Calculated properties

## gamma-germanium telluride (Pnma)
PET-OMat-S (machine-learned potential) results
remark: doubtful: it includes the strain energy of another functional's geometry
energy relative to the rocksalt structure: -1.39 meV/atom